Calculations on silicon substituting for phosphorus in AgZnPO4 in No. 82 (on 1 of 5 sublattice sites) with r2SCAN+rVV10 yield a net spin moment of the cell of 1 μB and a largest spin moment on one atom of 0.130 μB.

Calculations on a neutral vacant hydrogen site (site 2 of 2) in H2CuSeO5 in No. 2 (supercell size: 36 atoms) with PBEsol+D3(BJ) (remark: doubtful) yield a net spin moment of the cell of 1 μB and a largest spin moment on one atom of 0.597 μB.